(001)-oriented Au5Ag2In3 surface (C2/c), slab thickness = 10.3 Å by PBEsol -> surface energy σ 0.88 J m⁻²